Simulation summary

At the HSE06 level, spinel Mg2VO4 (remark: doubtful: this method may have relaxed the cell to another structure than the given one) shows an average DOS within approximately ±0.4 eV of the Fermi level of 0.000 states/eV per atom.

At the HSE06 level, Al1 Cd1 In1 O4 (space group Imma, No. 74) shows a mean atomic volume of 12.1 Å³ per atom.

At the r2SCAN level, the (010) surface of BaCu2Te2 (space group Pnma) (6.6 Å film) shows an electron affinity χ of 2.74 eV.

According to PBEsol, the (110) surface of YSc8 (space group I4/mmm) (13.8 Å film) has a surface energy of 1.28 J m⁻².

At the rVV10 level, a nanosheet of Hf1 S1 Te1 (space group P3m1, No. 156) (3 ML) shows a cleaving energy of 0.42 J m⁻².

At the optB88-vdW level, the point defect V_C[0] in C1 Si7 (space group P-4m2, No. 115) (32-atom simulation cell, C-rich chemical potentials) (remark: doubtful: it includes the strain energy of another functional's geometry) shows a formation energy of 0.81 eV.

According to PBEsol, Mg4PbSe5 (space group Imm2) has a K_0 of 43 GPa.

At the PBEsol level, the point defect I_Se in a sheet of Se2 V1 (7.14% I substitution) shows an average DOS within approximately ±0.4 eV of the Fermi level of 0.471 states/eV per atom, an electron spin polarization in an energy window around E_F of -30.34 %, a net spin magnetisation per cell of 5.921 Bohr magnetons and a maximum site-projected spin moment of 0.797 Bohr magnetons.